Q: What does r²SCANh give for Cs$_2$LiTaO$_4$ (Cmc2$_1$)?
A: The theoretical lowest direct bandgap is 5.64 eV, the density ρ is 5.27 g/cm3 and the decomposition energy (negative if stable) is 8 meV/atom.

Task: estimate the r2SCAN result for ScGaO$_3$ (P6$_3$/mmc).
Answer: theoretical lowest direct bandgap 3.70 eV

Task: estimate the r²SCANh result for BaSrZr2SeS5 (Pmc21).
Answer: theoretical lowest direct bandgap 1.93 eV, theoretical band gap in the presence of spin-orbit coupling 1.86 eV, density ρ 4.31 g/cm3 and decomposition energy (negative if stable) 21 meV/atom

Q: What does HSE06 give for CaLaO$_2$(O$_2$) (Cm)?
A: The theoretical lowest direct bandgap is 1.95 eV.

Task: estimate the HSE06 result for elpasolite Cs$_2$KCrF$_6$.
Answer: theoretical lowest direct bandgap 5.96 eV

Task: estimate the HSE06 result for LiGaO$_2$ (P4$_1$2$_1$2).
Answer: theoretical lowest direct bandgap 5.12 eV, density ρ 4.03 g/cm3 and decomposition energy (negative if stable) 12 meV/atom
Experiment gives LiGaO2 (orthorhombic, Pna21) a band gap of 5.6 eV and a density of 4.175 g/cm³.

Task: estimate the HSE06 result for SrCuBSe$_3$ (P2$_1$).
Answer: theoretical lowest direct bandgap 3.23 eV, theoretical band gap in the presence of spin-orbit coupling 2.96 eV, density ρ 4.51 g/cm3 and decomposition energy (negative if stable) 43 meV/atom

Q: What does HSE06 give for GeTe$_2$ (Fdd2)?
A: The theoretical lowest direct bandgap is 1.36 eV.

Task: estimate the HSE06 result for Rb$_6$Cr$_7$Te$_{10}$ (Amm2).
Answer: theoretical lowest direct bandgap 1.57 eV

Task: estimate the PBE0 result for LuCdF$_5$ (P2$_1$/c).
Answer: theoretical lowest direct bandgap 7.43 eV, density ρ 7.20 g/cm3 and decomposition energy (negative if stable) 32 meV/atom

Task: estimate the HSE06 result for B1 CaTe.
Answer: theoretical lowest direct bandgap 3.54 eV

Task: estimate the HSE06 result for Sr4Ga6O12Te (I-43m).
Answer: theoretical lowest direct bandgap 3.15 eV and theoretical band gap in the presence of spin-orbit coupling 2.96 eV

Task: estimate the r²SCAN+U result for CsRbTi$_4$V$_6$O$_{24}$ (R$\bar{3}$).
Answer: theoretical lowest direct bandgap 2.87 eV

Task: estimate the HSE06 result for Ho6PoO12 (R-3) (remark: 4f levels left out).
Answer: theoretical lowest direct bandgap 2.91 eV

Task: estimate the HSE06 result for Ca$_2$AgO$_3$ (C2/c).
Answer: theoretical lowest direct bandgap 1.44 eV and theoretical band gap in the presence of spin-orbit coupling 1.42 eV

Task: estimate the HSE06 result for breyite (CaSiO3) (P-1).
Answer: theoretical lowest direct bandgap 6.59 eV